crystal & space group & functional & longest distance from Pt to its first shell of neighbours [Å] \\
\hline
orthorhombic La2Pt2SiGe3 & Amm2, No. 38 & r2SCAN meta-GGA & 2.549 \\